crystal & space group & system & measured & functional & remark & result \\
\hline
B3 aluminum antimonide & - & - & formation enthalpy = -50.2 kJ/mol, or -0.26 eV/atom (cubic, 298 K) & DFT (r2SCAN) & - & formation enthalpy -0.3 eV per atom \\
ordered SrGe0.25Si0.75O4H2 & C2 & - & - & a search for surface states (r2SCAN) & may differ on a face or cut of like energy & calculated extension of empty surface states into the gap from the conduction band edge 0.11 eV; calculated band gap narrowing due to occupied surface states 0.37 eV; calculated portion of the bandgap spanned by surface states 0.48 eV \\
ThOs2P2 & Pnma & - & - & DFT (r2SCAN) & - & bulk modulus K 220 GPa \\
Rb3CuSi4 & Pmmn & - & - & DFT (r2SCAN) & - & total magnetic moment per atom 0.0 μB per atom \\
Lu6Nb3C8 & P-31m & - & - & DFT (r2SCAN) & - & total magnetic moment per atom 0.1 μB per atom \\
TiZnAl17As19 & P1 & - & - & r2SCAN+rVV10 & - & G 40 GPa; Young's modulus 101 GPa \\
ScRu4Ge2 & P4_2/mnm & - & - & DFT (PBEsol) & - & formation enthalpy -0.4 eV per atom \\
Ca2V3O8 & C2/m & - & - & hybrid DFT (HSE06) & the magnetic order is undecided & max. atomic moment 0.79 Bohr magnetons; saturation magnetization 0.22 T; energy of the lowest non-ferromagnetic order relative to the ferromagnetic state 0.0 meV per magnetic atom \\
Heusler Co2VGa & - & - & - & DFT (r2SCAN) & - & calculated bandgap 0.0 eV \\
PdSe (palladium(II) selenide) & P4_2/m & (201) slab & - & DFT (r2SCAN) & - & surface energy per unit area 0.8 J/m2 \\
Ti5Os4 & P-3m1 & - & - & DFT (r2SCAN) & - & G 131 GPa; Young's modulus 332 GPa \\
Hf32O15N32 & P1 & neutral N vacancy, N-rich & - & DFT (r2SCAN) & - & energy of formation 4.1 eV \\
Ba2Sr2ZnTiSb2O12 & R-3 & - & - & r2SCAN+rVV10 & - & bulk modulus K 161 GPa \\
Sn2GeO6 & P21/c & (001) surface & - & r2SCAN+rVV10 & - & surface energy per unit area 1.7 J/m2 \\
Ba3P2Te6 (01-12) & R-3c & - & - & DFT (r2SCAN) & - & surface energy per unit area 0.2 J/m2 \\
KGdCu2O4 & P4/mmm & - & - & r2SCAN+U+rVV10 & - & V/N 13 Å^3/atom \\
stannite Cu2CdSnS4 & I-42m & - & - & r2SCAN+rVV10 & - & formation enthalpy -0.5 eV per atom \\
ordered Hg0.5Cd0.5P2 & P2_1/c & start: r²SCAN & - & G0W0 from r2SCAN & - & smallest vertical quasi-particle gap at the G₀W₀ level with an r²SCAN reference 1.08 eV; smallest vertical gap minus band gap by single-shot GW on r2SCAN orbitals 0.00 eV \\
ScAl2 & P6/mmm & - & ScAl2 (C15 (Cu2Mg type), Fd-3m): band gap = 0 eV (a metal, no gap) & DFT (r2SCAN) & - & calculated bandgap 0.0 eV \\
ZnBeO2 (320) & Pna2_1 & - & - & DFT (r2SCAN) & - & surface energy per unit area 1.3 J/m2 \\
K2Zn2GaBi3 & Cmcm & - & - & r2SCAN+rVV10 & - & formation enthalpy -0.1 eV per atom \\
Sn2(OH)Cl2F3 & P1 & - & - & r2SCAN+rVV10 & - & V/N 17 Å^3/atom \\
RbNa2BiTe3 (100) & P2_13 & - & - & r2SCAN+rVV10 & - & E_vac − E_VBM 4.8 eV \\
TiVO4 & C2/m & - & - & r2SCAN+U & the magnetic order is undecided & max. atomic moment 0.80 Bohr magnetons; saturation magnetization 0.19 T \\
SrCu2Si2 & I4/mmm & - & - & DFT (r2SCAN) & - & density ρ 5.21 g cm⁻³; energy above the lowest-energy combination of other phases 16 meV/atom; cohesive energy (E_coh) 4.16 eV per atom; electronic DOS g(E_F) 0.31 per eV per atom \\
Ag3NbS4 & Pmn21 & - & - & DFT (r2SCAN) & - & V/N 23 Å^3/atom \\
Co5Cu3Al8 & Pm-3m & - & - & DFT (r2SCAN) & - & max. atomic moment 1.37 Bohr magnetons; saturation magnetization 0.05 T; absolute spin polarisation at the Fermi level 8 %; energy of the lowest non-ferromagnetic order relative to the ferromagnetic state -8 meV per magnetic atom \\
Ca3Pb3Bi6Te16 & R-3m & - & - & r2SCAN+rVV10 & - & formation enthalpy -0.6 eV per atom \\
VAs & P63/mmc & - & - & DFT (PBEsol) & - & V/N 15 Å^3/atom \\
ordered K0.25Na0.75SnOF3 & Pmc2_1 & - & - & derived from HSE06, and from the study of self-trapping (r2SCAN, with the carrier's self-interaction removed), with any spin-orbit correction & - & calculated bandgap with any SOC correction, minus the depth of the hole polaron level 1.60 eV \\
rhombohedral perovskite praseodymium aluminate & - & - & - & DFT (r2SCAN) & - & density ρ 6.67 g cm⁻³; energy above the lowest-energy combination of other phases -98 meV/atom \\
AcTe3 & Cmcm & - & - & vdW-DF-cx & - & V/N 33 Å^3/atom \\